Computed values

dissociation of adsorbed RuH(PF3)4 into adsorbed Ru(PF3)4 and H on Ru(0001)
functional: harmonic transition-state theory on r2SCAN+rVV10//rev-vdW-DF2
remark: the same calculation in rev-vdW-DF2 missed its lab check on barriers; the barrier may be too low, as DFT didn't follow the whole path
log10 of the backward rate constant in s⁻¹ (300 °C, per site at unit coverages): 5.6

IGZO (InGaZnO4) [P2/m], gallium-vacancy pair (Ga_Zn–Va_In), Ga and Zn ordered in rows, charge -1, spin 1/2, on the In site with 6 O at a mean 2.19 Å, about Cs symmetry, nucleus: Ga with 5 O at 1.87 to 2.17 Å, 3.7 Å from the atom with the most spin, mean of 2 alike
functional: HSE06
remark: the isotropic part lacks core polarization
principal ⁶⁹Ga hyperfine value (smallest in size): -2.10 MHz
principal ⁶⁹Ga hyperfine value (middle in size): -3.17 MHz
principal ⁶⁹Ga hyperfine value (largest in size): -3.27 MHz

gaseous AlCl2Br, name: bromodichloroaluminium
functional: r2SCAN-D4//ωB97X-D3(BJ)
remark: not checked against measurements
vertical electron affinity: 0.20 eV
adiabatic electron affinity: 1.53 eV
anion vertical detachment energy: 2.71 eV

amorphous Ta2O5 with 4.7 OH per nm², tricarbonyl(trimethylenemethane)ruthenium adsorbed, 1.27 nm² cell
functional: HSE06-D3(BJ)//r2SCAN+rVV10
remark: not checked against measurements; one patch of a glass that a learned potential made; the slab has a lower form
molecular adsorption energy (negative if bound): -1.12 eV

Sc(SH)2 → Sc(SH) + SH (gas phase)
functional: CCSD(T)//ωB97X-D3(BJ)
remark: not checked against measurements; a ground state's spin is unsure
bond dissociation energy at 0 K: 3.84 eV

aqueous-phase oxidation of Si(SiH3)F2-SiH3 (a model cluster for silicon) by ClO⁻ at the Si-Si bond, 3 additional explicit water molecules, 1 M etchant, stepwise oxidation
functional: DLPNO-CCSD(T)/CBS//B3LYP-D4 plus ωB97M-V/SMD solvation
remark: this method missed its lab check; the change with temperature is unreliable; rough, as its top isn't a saddle
log10 of the Eyring rate per bond in s⁻¹ (80 °C, 1 mol/L of etchant): 5.2

a-In–Ga–Zn–O with cation ratio In:Ga:Zn = 1:1:2, O atom (bonded to 1 In and 3 Zn; 2.63 Å from the defect) at an O vacancy holding one H (charge +1; as H on metal; the missing O was bonded to 1 In and 2 Zn; nearest metals Zn at 1.8 Å, In at 2.0 Å, Zn at 2.8 Å, Zn at 2.9 Å and Zn at 3.0 Å)
functional: r2SCAN
remark: not checked against measurements; a learned potential made the glass; without the cell's charged background, about 0.2 eV higher per unit of positive charge; with the core hole its sign may differ
initial-state O 1s binding-energy shift (relative to its element's mean in the defect-free film): -0.32 eV
initial-state O 1s binding-energy shift (relative to the same atom without the defect): 0.12 eV

the gas-phase ion-pair formation e⁻ + SiF3(Me-amd) → SiF3⁻ + Me-amd⁺ (rearranged) + e⁻, Me-amd: N,N'-dimethylacetamidinato
functional: r2SCAN-D4//ωB97X-D3(BJ)
remark: not checked against measurements
thermochemical threshold energy at 0 K: 10.51 eV